{"compound": "HfNbSiGe", "space_group": "Pmmm", "method": "PET-OMat-S (machine-learned potential)", "bulk modulus K [GPa]": 137}